DFT results

InGaZnO₄ in the amorphous phase, Zn atom (bonded to 4 O; 3.00 Å from the defect) at an O vacancy holding one H (charge +1; as H on metal; the missing O was bonded to 3 In; nearest metals In at 2.0 Å, In at 2.1 Å, In at 2.3 Å, Zn at 3.1 Å and In at 3.1 Å) / LAK on r2SCAN geometries (remark: such values missed their lab check; a learned potential made the glass) / ⁶⁷Zn quadrupolar coupling constant C_Q 27.9 MHz